Simulation summary

| Formula | Space group | System | Method | Remark | Result |
|---|---|---|---|---|---|
| Cd$_{3}$ZnS$_{3}$Te | P3m1, #156 | - | GGA-PBEsol | - | Voigt–Reuss–Hill shear modulus 16.18 GPa; VRH-averaged elastic modulus E 44.25 GPa; single-crystal elastic constant C11 75.56 GPa; single-crystal elastic constant C12 44.70 GPa; single-crystal elastic constant C13 40.45 GPa; single-crystal elastic constant C33 101.9 GPa |
| Ba$_{2}$SrMg | P4/mmm, #123 | - | r²SCAN | - | unit-cell parameter a 4.391 Å; lattice parameter c 10.81 Å |
| CoPSe (010) | Pca2$_{1}$, #29 | t$_{film}$ = 11.1 Å | LDA | - | EA 5.0 eV |
| ScCuGe | P-62m | (10-10) surface, 5.6 Å film | r²SCAN | - | E$_{vac}$ − E$_{F}$ 3.3 eV |
| AgPd5Cd2 | I4/mmm | - | r²SCAN | - | density ρ 11.04 g cm⁻³; avg. NN distance r$_{NN}$ 2.803 Å; unit-cell parameter a 5.887 Å; lattice parameter c 7.510 Å; average bond length from Ag to its 12 closest atoms 2.850 Å; average bond length from Pd to its 12 closest atoms 2.850 Å |
| WN$_{2}$ (10-11) | P6$_{4}$22, #181 | t$_{film}$ = 11.9 Å | GGA-PBEsol | - | EA 4.9 eV |
| Ag2HgGeS3Se | Cm | (010) surface, 4.0 Å film | HISS+SOC | - | E$_{vac}$ − E$_{VBM}$ 6.9 eV |
| Ca2MgPt2 | - | (100) film, about 9 Å thick, with Cd for the outermost Ca | r²SCAN | - | E$_{vac}$ − E$_{F}$ 3.8 eV |
| Sb6SeTe8 | - | sheet | r²SCAN | - | E$_{vac}$ − E$_{VBM}$ 5.1 eV |
| IrCo (10-11) | R-3m, #166 | t$_{film}$ = 9.1 Å | r²SCAN | doubtful: this method may have relaxed the cell to another structure than the given one | density of states within about 0.2 eV of the Fermi energy 0.914 states/eV per atom; degree of spin polarisation around E$_{F}$ -16.80 %; maximum local spin moment 2.180 μB |
| BaSr$_{3}$O$_{4}$ | Amm2, #38 | - | AM05 | - | formation energy -2.7 eV atom⁻¹ |
| LiFeTi$_{2}$O$_{6}$ | R3, #146 | Cd$_{\mathrm{Li}}$ defect, 1-in-4 replacement | GGA-PBEsol | not the ground state | total magnetic moment per cell 19 μB; maximum local spin moment 3.745 μB |
| Pt$_{5}$InBi | P4/mmm, #123 | - | r²SCAN | - | unit-cell parameter a 4.023 Å; lattice parameter c 7.861 Å |
| Ca$_{3}$InO | Pm-3m, #221 | - | HSE06 | - | density of states within about 0.4 eV of the Fermi energy 0.438 states/eV per atom |
| WMoSe$_{3}$Te | P-3m1, #164 | - | optB88-vdW | - | computed largest spacing between adjacent energy levels near the Fermi level 0.716 eV; computed energy gap between occupied and unoccupied states 0.716 eV |
| CrPt5P | P4/mmm | - | r2SCAN+rVV10 | - | density of states within about 0.4 eV of the Fermi energy 0.662 states/eV per atom; degree of spin polarisation around E$_{F}$ 63.69 %; maximum local spin moment 3.421 μB |